[PET-OMat-S (machine-learned potential)] monoclinic InSc₂Te₂S₂ (#12) (remark: doubtful: the cell and its end members may not have kept one structure): mixing energy relative to Sc₃Te₂S₂ and In₃Te₂S₂ in the C2/m structure = -14.07 meV per atom